DFT results

IrAl (space group Pm$\bar{3}$m), free-standing (111) slab, 1.82 nm thick,, thickness 21 atomic layers, two Al-terminated surfaces, T = 300 K, I ∥ [10$\bar{1}$] by PBEsol + non-self-consistent spin-orbit coupling on rescaled r2SCAN geometries (remark: not checked against measurements) → ballistic conductance per unit width at E − E$_{F}$ = -0.2 eV 10.1 G₀/nm, ballistic conductance per unit width at E − E$_{F}$ = -0.1 eV 9.23 G₀/nm, ballistic conductance per unit width at E − E$_{F}$ = +0.1 eV 7.72 G₀/nm, ballistic conductance per unit width at E − E$_{F}$ = +0.2 eV 6.46 G₀/nm
a 5-layer stack of MoSe2 in AbA BcB AbA BcB AbA stacking, sites lettered from the bottom, anions in capitals by r2SCAN+rVV10 (remark: not checked against measurements) → binding energy per pair of adjacent layers 21.73 meV/Å^2
dissociation step *RuCl₂(CO)₃ → *RuCl₂(CO)₂ + *CO on the (0001) facet of Ru by r2SCAN+rVV10//rev-vdW-DF2 (remark: the same calculation in rev-vdW-DF2 missed its lab check; it probably has a faster way to split; further bonds break past the saddle) → forward activation barrier from the adsorbed reactant 0.15 eV, transition-state energy referenced to the vapour-phase reactant -5.22 eV
Zn at the Cu(111)/TaN(0001) coincidence interface with N-terminated WC-type TaN, one solute per 0.66 nm² of interface, lattice-matched at 4:3 surface cells with a 30° twist, mismatch strain of -0.6% and -0.6% taken up by TaN by RPBE (remark: not checked against measurements; an idealized interface, with no sites tried inside the TaN) → min E$_{seg}$ vs. substitutional solute in bulk Cu (E$_{seg}$ < 0: segregation favored) -0.06 eV
the reactant complex of the gas-phase abstraction Ru(EtCp)(dmpd) + CH3 → Ru(cyclo[C(CHCH3)CHCHCHCH])(dmpd) + CH4, doublet; dmpd: 2,4-dimethylpentadienyl by ωB97X-D3(BJ) → carbon–hydrogen distance for the bond that the reaction cleaves 1.10 Å, carbon-hydrogen bond order from Mayer analysis for the bond that the reaction breaks 0.93, C-H bond distance (bond that forms during the reaction) 2.84 Å, MBO(C–H) for the bond formed during the reaction 0.00
gas-phase DEA reaction NbFCl$_{2}$ + e⁻ → NbFCl + Cl⁻ by ωB97M-V//ωB97X-D3(BJ) (remark: not checked against measurements) → thermodynamic threshold (T = 0 K) 0.85 eV
aqueous cleavage of the Si-O bond of SiF2-O in the ring SiF2O(SiH2O)3 (a cluster model of SiO2) by F⁻, associative attack at 1 molar etchant, with 3 more water molecules included explicitly by PBE0-D3(BJ)/SMD//B3LYP-D4 (remark: this method missed its lab check) → free energy of the pre-reaction complex with respect to the isolated reactants at 25 °C 27.7 kJ/mol, Gibbs free energy of the first intermediate (adduct) relative to the separated reactants at 25 °C -6.5 kJ/mol, ΔG(separated reactants → transition state 2) for forming the Si–O bond at 25 °C 16.3 kJ/mol, Gibbs free energy of the second intermediate (adduct) relative to the separated reactants at 25 °C 9.8 kJ/mol, Gibbs free energy change at 25 °C from the separated reactants to the third transition state (3 H transfers) 41.8 kJ/mol, G$_{rel}$ of the 3rd intermediate (adduct, T = 25 °C, zero at isolated reactants) 30.7 kJ/mol
gas-phase H₂ activation by RhCl₃ through oxidative addition to yield RhH₂Cl₃ by ωB97X-D3(BJ) → length of the H-H bond of the second reactant that undergoes reaction 0.76 Å, second-reactant H–H Mayer bond order for the bond that reacts 1.00
gas-phase dissociative ionization e⁻ + HfF4(thf) → HfF3(thf) + F⁺ + 2 e⁻, thf: tetrahydrofuran by ωB97M-V//ωB97X-D3(BJ) (remark: not checked against measurements) → thermodynamic threshold (T = 0 K) 24.47 eV
reaction Ru(tmm)(CO)2* → Ru(CO)2* + tmm* on Ru/Si-terminated CsCl-type RuSi(110), tmm: trimethylenemethane by harmonic transition-state theory on rev-vdW-DF2 (remark: this method missed its lab check on barriers; close to its periodic image, so may depend on the cell's size) → log10(k$_{f}$/s⁻¹) at 200 °C -0.3, log10(k$_{f}$/s⁻¹) at 300 °C 2.1, log10(k$_{f}$/s⁻¹) at 400 °C 3.8, log10 of the reverse rate constant in s⁻¹ at 300 °C, per site at unit coverages 3.2
monoclinic ZrO2 (space group P21/c), Re on Zr's site, net spin 2 μB at charge -1 and 1 μB at charge -2, in a metastable form at charge -2 by HSE (remark: one charge is never the lowest (negative U); from an extrapolated curve; such values missed their lab check) → ΔE$_{rel}$ at q = -2, initial geometry q = -1 1.07 eV, S$_{HR}$ in charge state -2, from the geometry of charge state -1 46
the reaction Cu(dmap)2* + H* → Cu(dmap)* + Hdmap* on Cu(111), Hdmap: 1-dimethylamino-2-propanol, dmap: 1-dimethylamino-2-propoxide by harmonic transition-state theory on RPBE//rev-vdW-DF2 (remark: the saddle is only one stage's, and another may be higher; DFT didn't follow the whole path) → common logarithm of the rate constant of the forward reaction in s⁻¹ per site, at 200 °C and unit coverages 4.8, common logarithm of the rate constant of the forward reaction in s⁻¹ per site, at 300 °C and unit coverages 6.3, common logarithm of the rate constant of the forward reaction in s⁻¹ per site, at 400 °C and unit coverages 7.4, log10 of the reverse rate constant in s⁻¹ at 300 °C, per site at unit coverages 4.3